Q: What does r2SCAN with spin-orbit coupling give for chalcopyrite As2BeSn?
A: The valley splitting of the valence edge in r2SCAN is 0.000 meV.